DFT results

When a Ta<sub>2</sub>Si contact to Si(100), with C segregation is calculated with DFT-r2SCAN, the energy per unit interface area is 1.53 J m-2. When amorphous SiO<sub>2</sub>/largely crystalline HfO<sub>2</sub> with a layer of P-Ba oxide containing 75% P and 25% Ba is calculated with DFT-r2SCAN (remark: a learned potential made the glass), the ΔVt is -0.817 V, the increase in total thickness (Δd) is 3.685 Å and the energy per cation with respect to the bulk crystalline oxide is -1.342 eV. When substitutional Sn on the Ge/Si site at the CoSi<sub>2</sub>(001)/Si<sub>0.5</sub>Ge<sub>0.5</sub>(001) interface (1.62×10¹⁴/cm²) is calculated with DFT-r2SCAN (remark: the contact is strongly strained; an idealized interface; this method failed its lab check), the ΔE (substituting for Ge in bulk Si<sub>0.5</sub>Ge<sub>0.5</sub>, relative to the main interface site) is 0.05 eV, the ΔE (substituting for Si in bulk Si<sub>0.5</sub>Ge<sub>0.5</sub>, relative to the main interface site) is 0.04 eV, the energy change on moving the impurity from the main interface site to the Si site in the 7th atomic layer of Si<sub>0.5</sub>Ge<sub>0.5</sub> is 0.04 eV, the energy of the impurity replacing Ge in the third atomic layer of Si<sub>0.5</sub>Ge<sub>0.5</sub> with respect to the main interface site is 0.05 eV, the energy of the impurity replacing Si in the third atomic layer of Si<sub>0.5</sub>Ge<sub>0.5</sub> with respect to the main interface site is 0.05 eV and the E(Si site, 2nd Si<sub>0.5</sub>Ge<sub>0.5</sub> atomic layer) − E(main interface site) is 0.03 eV. We ran r²SCAN+rVV10 on P-3m1 Ca(OH)2(0001) on Fm-3m Pd(111) (remark: this method missed its lab check) and found that its out-of-plane high-frequency dielectric constant of the film is 2.49. When a CuPd(110)/AlPO<sub>4</sub>(10−12) (berlinite structure) stack is calculated with r²SCAN+rVV10, the interface spacing is 1.99 Å. We ran DFT-r2SCAN on Ti(0001)/4H-SiC(0001) contact with N substituted for C at the interface (3.05×10¹⁴/cm²) (remark: an idealized interface; this method failed its lab check on Si and Ge) and found that its E(X_C, interior of 4H-SiC) − E(X, main interface site) is 0.95 eV, its E(X_C, sixth atomic layer, 4H-SiC) − E(main interface site) is 0.77 eV, its E(X_C, fourth atomic layer of 4H-SiC) − E(X, main interface site) is 0.48 eV and its energy change on moving the impurity from the main interface site to a substitutional C site in the second atomic plane of 4H-SiC is 0.00 eV. We ran r²SCAN+rVV10 with HSE06 band edges on 1L GaS/Zn(0001) (remark: this method failed a lab check: a barrier's change between two contacts, against spectra) and found that its n-type Schottky barrier is 0.653 eV and its p-type Schottky barrier is 2.621 eV. We ran DFT-r2SCAN on ZrB12 on AlGaSb2(001) and found that its energy per unit interface area is 0.91 J m-2.